First-principles data

[r²SCAN+U] Al2CrO5 in #15: root-mean-square displacement of Al along one axis at 0 K = 0.042 Å, root-mean-square displacement of Cr along one axis at 0 K = 0.035 Å, root-mean-square displacement of O along one axis at 0 K = 0.049 Å
[r²SCAN+SOC] Sr3Al4O9 in #2, n-type conduction: Seebeck coefficient (1e+18 cm⁻³ doping, 300 K) = -388 uV/K, Seebeck coefficient (1e+19 cm⁻³ doping, 300 K) = -199 uV/K, Seebeck coefficient (1e+20 cm⁻³ doping, 300 K) = -61 uV/K
[r²SCAN+SOC] CuS2F in #20 (remark: The undoped crystal's own electrons and holes change the coefficient by 10 μV/K or more up to 10²¹ per cm³ at 300 K, up to 10²¹ at 600 K and up to 10²¹ at 900 K, and the second set's often at heavier doping and lower temperature too. Those values, of which some even have their sign reversed, hang on the overlap, and on giving electrons and holes the same relaxation time. r2SCAN can close a real gap. HSE06 gives these bands no gap): thermopower S (undoped, T = 300 K) = -4 uV/K, thermopower S (undoped, T = 600 K) = -8 uV/K, thermopower S (undoped, T = 900 K) = -12 uV/K
[r²SCAN+SOC] CsCl-type LiAg in Pm-3m (remark: The undoped crystal's own electrons and holes change the coefficient by 10 μV/K or more up to 10²⁰ per cm³ at 300 K, up to 10²¹ at 600 K and up to 10²¹ at 900 K, and the second set's often at heavier doping and lower temperature too. Those values, of which some even have their sign reversed, hang on the overlap, and on giving electrons and holes the same relaxation time. r2SCAN can close a real gap. HSE06 gives these bands no gap): intrinsic Seebeck coefficient at 300 K with DOS scattering = 0 uV/K, intrinsic Seebeck coefficient at 600 K with DOS scattering = 1 uV/K, intrinsic Seebeck coefficient at 900 K with DOS scattering = 2 uV/K
[r²SCAN] YNb3S6 in #193: dNN(Nb–S) = 2.49 Å, dNN(Y–S) = 2.71 Å
[r²SCAN] Co7NiSi16 in #225, at 300 K: median mean free path of heat-carrying phonons = 41 nm, median group velocity of heat-carrying phonons = 4.1 km/s, median lifetime of heat-carrying phonons = 8.6 ps
[r²SCAN] CaBiO(PO4) in #2: F_vib(50 K) = 76 meV/atom, F_vib(100 K) = 74 meV/atom, F_vib(200 K) = 64 meV/atom, F_vib(298 K) = 46 meV/atom, F_vib(600 K) = -42 meV/atom, F_vib(1000 K) = -213 meV/atom
[r²SCAN+rVV10] BaCa3Te4 in P63/mmc, at 300 K: median mean free path of heat-carrying phonons = 21 nm, median group velocity of heat-carrying phonons = 1.7 km/s, median lifetime of heat-carrying phonons = 15 ps
[HSE06+SOC] Bi2Si3O9 in P63/m, holes: Seebeck coefficient (1e+18 cm⁻³ doping, 600 K) = 674 uV/K, Seebeck coefficient (1e+19 cm⁻³ doping, 600 K) = 476 uV/K, Seebeck coefficient (1e+20 cm⁻³ doping, 600 K) = 282 uV/K, Seebeck coefficient (1e+21 cm⁻³ doping, 600 K) = 115 uV/K
[r²SCAN] RhGeSbO6 in #163: clamped-ion dielectric permittivity ε(∞) = 5.93, phonon contribution to the static permittivity = 5.25, RI = 2.44, refractive index anisotropy (Δn) = 0.040, electronic zero-frequency reflectivity R(0) = 0.175, electronic polarizability αe = 13.9 Å³ per formula unit
[r²SCAN+rVV10] Bi6WO12 in #148: u_rms of Bi along c at 298 K = 0.085 Å, rms thermal displacement of Bi atoms normal to the c axis at 298 K = 0.083 Å, u_rms of W along c at 298 K = 0.063 Å, rms thermal displacement of W atoms normal to the c axis at 298 K = 0.077 Å, u_rms of O along c at 298 K = 0.101 Å, rms thermal displacement of O atoms normal to the c axis at 298 K = 0.113 Å
[HSE06+SOC] Sr2MgCrN4 in #59, n-type conduction: Seebeck coefficient (1e+18 cm⁻³ doping, 600 K) = -646 uV/K, Seebeck coefficient (1e+19 cm⁻³ doping, 600 K) = -448 uV/K, Seebeck coefficient (1e+20 cm⁻³ doping, 600 K) = -252 uV/K, Seebeck coefficient (1e+21 cm⁻³ doping, 600 K) = -81 uV/K